According to r2SCAN meta-GGA, monoclinic TiPt2S6 (C2/m) has a calculated smallest direct gap of 0.723 eV. According to ωB97X, rhombohedral CaPbSSe (R3m) has a calculated smallest direct gap of 6.289 eV. According to HISS, Zr2Pt2GaSb (I-42d) has a calculated smallest direct gap of 1.448 eV. At the r2SCAN+D3(BJ)-ATM level, rhombohedral LuScB2O6 (R-3) shows a calculated smallest direct gap of 5.032 eV. According to r2SCANh, tetragonal YZr2NbO8 (I-4) has a calculated smallest direct gap of 5.044 eV. According to DD-r2SCANH, trigonal ZrSn2S3Se3 (P3m1) (-1% isotropic strain within the (0001) plane) has a calculated smallest direct gap of 1.783 eV. According to evGW@r2SCAN, monoclinic lead(IV) chloride (C2/c) (under 3 GPa) has a calculated smallest direct gap of 3.751 eV. At the N12-SX level, orthorhombic SrO4Cl2 (Ccce) shows a calculated smallest direct gap of 4.582 eV.